Calculated properties

When a Pca2_1 ZrO$_{2}$ (001) slab in vacuum (6 cation layers) (polar axis along c, uptake of 2 NH$_{3}$ per face per 27 Å² cell, face polarity as cut) is calculated with one-shot HSE06 on r2SCAN+rVV10 orbitals and geometries (remark: not checked against measurements; the film left that phase as it relaxed, and what it became depends on the search; sensitive to the arrangement of H; the k-mesh can miss a band edge), the ionization potential (IP) on the positive-polarization side is 4.52 eV and the ionisation energy at the polarisation's negative face is 5.72 eV.

When a Pca2_1 HfO$_{2}$ (001) slab in vacuum (6 cation layers) (spontaneous polarization along c, positive termination gains 1 F⁻ and negative termination gains 1 H⁺, both per 26 Å²) is calculated with r2SCAN+rVV10 (remark: not checked against measurements; sensitive to the arrangement of H; the k-mesh can miss a band edge), the ionization potential (IP) on the positive-polarization side is 6.31 eV, the ionisation energy at the polarisation's negative face is 6.40 eV, the E$_{vac}$ − E$_{CBM}$ at the positive polar face is 2.41 eV, the electron affinity (EA) on the face with negative polarisation charge is 2.50 eV and the calculated band gap (counting any surface states) is 3.9 eV.